{"formula": "MgK2F4", "sg": "I4/mmm, No. 139", "xc": "r2SCAN", "electronic permittivity": 1.96, "lowest optical vibration [cm⁻¹]": 117, "highest vibration at Γ, with the longitudinal shift [cm⁻¹]": 552, "total width of the hyperbolic ranges [cm⁻¹]": 239, "lowest polar vibration [cm⁻¹]": 148}